First-principles data

| crystal | space group | case | theory | result |
|---|---|---|---|---|
| FeIr4In3 | P4/mmm, No. 123 | +1.2% biaxial strain in the (001) plane | GGA-PBEsol | near-Fermi-level density of states (DOS, window half-width ≈ 0.2 eV) 0.469 states/eV per atom; degree of spin polarisation around E_F -27.07 %; largest atomic spin magnetic moment 3.184 μB; orbital magnetic moment of the most magnetic element 0.107 μB; elastic strain energy 2.636 meV/atom; mean biaxial stress (tension positive) 1.933 GPa |
| Mn8Sn | I4/mmm, No. 139 | -1% uniaxial strain along [001] | PET-OMat-S (machine-learned potential) | average volume per atom 11.9 A^3/atom |
| Ag7Pb3 | C2/m | at 7.5 GPa | GGA-PBEsol | near-Fermi-level density of states (DOS, window half-width ≈ 0.2 eV) 0.290 states/eV per atom |
| CsKNa2Mg4P4 | I4mm | - | HSE | average volume per atom 25.6 A^3/atom |
| CSe2 | Cmce, No. 64 | at 3 GPa | r²SCAN | reciprocal of the direction-averaged inverse hole effective mass 0.463 m_e |
| AgPtCuAl5 | P4mm | +1.5% uniaxial strain along [001] | SevenNet-l3i5 (machine-learned potential) | elastic strain energy 0.704 meV/atom; uniaxial tensile stress (negative in compression) 0.979 GPa |
| Pb4SnS3Te2 | R3m, No. 160 | - | rev-vdW-DF2 | average volume per atom 29.1 A^3/atom |
| VPtGa | Cmcm | -4.5% uniaxial strain along [010], other dimensions held | HSE12s | net magnetic moment μ 0.00 μB per atom |
| La2Zn2Cu | C2/m | - | HSE | average volume per atom 23.9 A^3/atom |
| CuP2MoSe6 | C2/c, No. 15 | - | r2SCAN+rVV10 | density 5.063 g/cm3; mean NN distance 2.275 Å; a 6.256 Å; unit-cell edge length b 10.93 Å; c 13.52 Å; angle between the a and c axes of the conventional cell 99.20 degrees |
| Cu2MnSiS3Se | Cm, No. 8 | - | HSE | a 7.730 Å; unit-cell edge length b 7.700 Å; c 6.485 Å; density 4.098 g/cm3; mean NN distance 2.239 Å; angle between the a and c axes of the conventional cell 126.0 degrees |
| Hf5C4As | Immm, No. 71 | - | HSE | average volume per atom 13.9 A^3/atom |